Calculated properties

With rMS-RPBEl, we obtain for an ultrathin sheet of Ge8S3SeTe4 (remark: doubtful: it includes the strain energy of another functional's geometry) an enthalpy of formation of -0.05 eV/atom.

Calculations on orthorhombic Al3CoCu2Li2Zr in Amm2 with r²SCAN+rVV10 yield an enthalpy of formation of -0.19 eV/atom.

With optB88-vdW, we obtain for triclinic AlGaIn6S2Se6 in P1 (remark: doubtful: it includes the strain energy of another functional's geometry) an enthalpy of formation of -0.60 eV/atom.

With SG4, we obtain for monoclinic Pt5Rh7 in C2/m an enthalpy of formation of -0.02 eV/atom.

With HSE06, we obtain for tetragonal As4Be2SiSn in I-4 an enthalpy of formation of -0.27 eV/atom.

With SevenNet-l3i5 (machine-learned potential), we obtain for orthorhombic CoIr3Si2 in Pmc21 an enthalpy of formation of -0.49 eV/atom.

Calculations on orthorhombic LiO6ScTi2 in Pmc21 with PBEsol yield an enthalpy of formation of -3.17 eV/atom.

With r²SCAN, we obtain for tetragonal CoSc3Zn2 in P4/mmm an enthalpy of formation of -0.41 eV/atom.

Calculations on orthorhombic Al2Ni2Ru3Ti3 in Amm2 with r²SCAN yield an enthalpy of formation of -0.72 eV/atom.

With AM05, we obtain for monoclinic Li2Na2O4Zr in C2/m (remark: doubtful: it includes the strain energy of another functional's geometry) an enthalpy of formation of -2.32 eV/atom.

With r²SCAN, we obtain for tetragonal Ni2RuW in I-4m2 an enthalpy of formation of -0.02 eV/atom.

With LDA, we obtain for Sr4Ir2NiPtGa8 in Cm (remark: doubtful: it includes the strain energy of another functional's geometry) an enthalpy of formation of -0.59 eV/atom.

With HSE06, we obtain for HfTiVSi2Ge in Pmmn an enthalpy of formation of -0.40 eV/atom.

Calculations on an ultrathin sheet of trigonal Al2Mg2S3Te2 in P-3m1 (1 layer) with SCAN+rVV10 yield an enthalpy of formation of -1.15 eV/atom.

With MS1, we obtain for tetragonal CaSiN2 (calcium silicon nitride) in I-42d (remark: doubtful: it includes the strain energy of another functional's geometry) an enthalpy of formation of -1.25 eV/atom.

Calculations on tetragonal Ga2MgTe4 in I-42m with r²SCAN yield an enthalpy of formation of -0.58 eV/atom.